First-principles data

[DFT-r2SCAN] Y2Ag3ScS6 in C2/m, no. 12 (remark: has imaginary modes): electronic permittivity = 6.62, refractive index = 2.57, birefringence = 0.190, reflectance below the gap = 0.194, electronic polarisability = 41.2 Å³ per formula unit, highest polar longitudinal frequency = 365 cm-1
[r2SCAN+U] BaV(SO4)2 in R-3, no. 148, temperature: 600 K: median free path (heat carriers) = 8.9 nm, median speed (heat carriers) = 2.7 km/s, median lifetime (heat carriers) = 3.0 ps
[HSE06 + spin-orbit coupling] C6H12O14P2Zn in P-1, no. 2, electrons: highest power factor over relaxation time (300 K) = 8.0 ×10¹⁰ W/(m K² s), highest power factor over relaxation time (600 K) = 11 ×10¹⁰ W/(m K² s), highest power factor over relaxation time (900 K) = 12 ×10¹⁰ W/(m K² s)
[PBEsol + spin-orbit coupling] La2Au3GaAl4 in P-4m2, no. 115: resistivity at 300 K (a) = 18 μΩ cm, resistivity at 300 K (c) = 56 μΩ cm
[r2SCAN+rVV10] CoV2S6 in C2/m, no. 12: vibrational free energy (50 K) = 49 meV/atom, vibrational free energy (100 K) = 47 meV/atom, vibrational free energy (200 K) = 36 meV/atom, vibrational free energy (298 K) = 16 meV/atom, vibrational free energy (600 K) = -84 meV/atom, vibrational free energy (1000 K) = -276 meV/atom
[r2SCAN + spin-orbit coupling] YBiSn2O7 in Imma, no. 74, electrons: Seebeck coefficient at 300 K (doping 1e+18 per cm³) = -439 μV/K, Seebeck coefficient at 300 K (doping 1e+19 per cm³) = -246 μV/K, Seebeck coefficient at 300 K (doping 1e+20 per cm³) = -92 μV/K, Seebeck coefficient at 300 K (doping 1e+21 per cm³) = -45 μV/K
[r2SCAN+U] PbMn(SO4)2 in P43212, no. 96: isochoric specific heat at 298 K = 0.443 J/(g K)
[r2SCAN+rVV10 and HSE06] ZnMnAl4Se8 in P-4, no. 81: static dielectric constant = 8